At the r²SCAN level, orthorhombic Y2CoPdAl4 (space group Amm2) shows a bulk elastic modulus of 95 GPa.
At the r²SCAN level, triclinic Pd4Ge (space group P-1) shows a bulk elastic modulus of 164 GPa.
According to r²SCAN, Ti2FeAs (space group P21/m) has a bulk elastic modulus of 130 GPa.
According to r²SCAN, HfPtSi2 (space group Cmcm) has a bulk elastic modulus of 174 GPa.
According to r²SCAN, orthorhombic Mg2Pd3Pt (space group Cmmm) has a bulk elastic modulus of 139 GPa.
According to r²SCAN, tetragonal V5Ga2Si (space group I4/mcm) has a bulk elastic modulus of 145 GPa.
At the r²SCAN level, monoclinic Bi2In3O8 (space group C2/m) shows a bulk elastic modulus of 123 GPa.
According to r2SCAN+rVV10, SnBS3 (space group P21/c) has a bulk elastic modulus of 23 GPa.
According to r2SCAN+rVV10, rock-salt terbium bismuthide has a bulk elastic modulus of 62 GPa.
According to r²SCAN, monoclinic CaIrGaSn (space group C2/m) has a bulk elastic modulus of 76 GPa.
According to r²SCAN, AgTi2S4 (space group Fd-3m) has a bulk elastic modulus of 87 GPa.
According to r²SCAN, triclinic CoMn2RuN4 (space group P1) has a bulk elastic modulus of 119 GPa.